Calculated properties

Task: estimate the r2SCAN result for AsCd3I3 (Pm).
Answer: D_calc 4.94 g/cm3, formation energy ΔEcp relative to the most competing phases -13 meV atom⁻¹ and atomisation energy per atom 1.96 eV atom⁻¹

Q: What does r2SCAN give for MoO6Sr2Ta (Fm-3m)?
A: The D_calc is 6.93 g/cm3 and the atomisation energy per atom is 6.39 eV atom⁻¹.

Task: estimate the r²SCAN+rVV10 result for CsLi2Cl3 (P-4m2).
Answer: D_calc 2.84 g/cm3, formation energy ΔEcp relative to the most competing phases 32 meV atom⁻¹ and atomisation energy per atom 3.49 eV atom⁻¹

Task: estimate the r²SCAN+U result for Fe3Na2O5 (P-3m1).
Answer: D_calc 4.50 g/cm3, formation energy ΔEcp relative to the most competing phases 31 meV atom⁻¹ and density of states at the Fermi energy 0.09 per eV per atom

Experimentally, BaO3Ti (P4mm) has a density of 6 g/cm³ (300 K).
Q: What does r2SCAN give for BaO3Ti (R-3m)?
A: The D_calc is 5.74 g/cm3 and the atomisation energy per atom is 6.42 eV atom⁻¹.

Task: estimate the r2SCAN result for KOsO3 (R-3).
Answer: D_calc 6.21 g/cm3 and atomisation energy per atom 4.90 eV atom⁻¹

Task: estimate the r²SCAN+U result for Cl3CoIn (Pnma).
Answer: D_calc 3.98 g/cm3 and formation energy ΔEcp relative to the most competing phases 119 meV atom⁻¹

Q: What does r²SCAN+rVV10 give for MgMn2P2 (P-4m2)?
A: The D_calc is 3.37 g/cm3, the formation energy ΔEcp relative to the most competing phases is 42 meV atom⁻¹ and the atomisation energy per atom is 3.79 eV atom⁻¹.